CuSrTeO6 in P312, #149; r2SCAN meta-GGA; D(E) averaged from about 0.4 eV below to about 0.4 eV above E_F 0.291 states/eV per atom; spin polarisation near the Fermi level 89.60 %; maximum site-projected spin moment 0.495 μ_B